Computed values

Q: What does r2SCAN+rVV10 give for Cd7Na6S10 [Cm]?
A: The bulk modulus B is 40 GPa.